First-principles data

When monolayer NbOCl2 in the NbOI2 structure (at +2% strain along the halogen-bridged axis with the other axis held, in a form with no polar shift, on the polar form's lattice) is calculated with DFT (PBEsol) (remark: not checked against measurements), the relative energy (polar phase set to zero) is 32.25 meV per 8-atom cell.